DFT results

HfSiO4 glass, reaction Hf-O + H2O → Hf-OH + H-O of one molecule with one Hf-O bond, unreacted molecule adjacent to a 2.1 Å bond picked for a low-energy TS, target Hf 5-fold coordinated by O, leaving O 3-fold by Hf at 97° and 108° to the bond / r²SCAN+rVV10 (remark: a learned potential made the glass) / net Bader charge of the hafnium atom under attack: 2.66 e / QTAIM charge of the leaving O atom: -1.28 e / atoms-in-molecules (AIM) net charge of the molecule's oxygen: -1.32 e / Bader effective charge of the H atom that undergoes transfer: 0.68 e